Simulation summary

crystal & symmetry & system & method & remark & result & lab value \\
\hline
MgTiTeO6 & P-31c & - & DFT (r2SCAN) & - & crystal density 4.90 g cm⁻³; decomposition energy ΔE$_{d}$ (compound minus competing phases) 55 meV atom⁻¹; cohesive energy per atom 5.11 eV atom⁻¹ & - \\
SrO & P63/mmc & - & DFT (r2SCAN) & - & m$_{e}$* 0.63 m₀ & SrO (Fm-3m): electron mass = 0.77 m_e (polaron, Hall mobility) \\
Al$_{6}$Cd$_{4}$O$_{13}$ & R$\bar{3}$ & - & DFT (r2SCAN) & - & elastic shear modulus 50 GPa; Young's modulus (Y) 132 GPa & - \\
LiO$_{6}$Rh$_{3}$ & Cm & - & DFT (r2SCAN) & - & theoretical energy gap 0.0 eV & - \\
MnV2O4 & Fd-3m & (311) surface, slab: large & RPBE & - & DFT (RPBE) adsorption energy for H* -0.76 eV & - \\
LaCeSn6 & Fm-3m & - & DFT (r2SCAN) & - & net magnetization 0.1 μB/atom & - \\
BCd$_{3}$NO$_{3}$ & R3m & - & hybrid DFT (HSE06) & - & theoretical minimum direct band gap 2.70 eV & - \\
Ba$_{2}$Ga$_{2}$N$_{4}$Zn & P2$_{1}$/c & - & DFT (r2SCAN) & - & bulk elastic modulus 78 GPa & - \\
EuF$_{4}$K & Pnma & - & DFT (r2SCAN) & - & heat of formation -3.7 eV atom⁻¹ & - \\
Al$_{3}$O$_{6}$V (001) & P2$_{1}$/m & - & r2SCAN+U & - & ionisation energy 5.0 eV & - \\
Ce2AsO2 & I4/mmm & - & DFT (r2SCAN) & the magnetic order is undecided & largest local moment 0.54 μB; J$_{s}$ 0.00 T; absolute spin polarisation at the Fermi level 0.00 %; energy of the lowest non-ferromagnetic order relative to the ferromagnetic state -1 meV per magnetic atom & - \\
CsCl-type barium selenide & - & - & r2SCAN+rVV10 & - & heat of formation -2.2 eV atom⁻¹ & BaSe (cubic, Fm-3m): formation enthalpy = -364 kJ/mol, or -1.89 eV/atom \\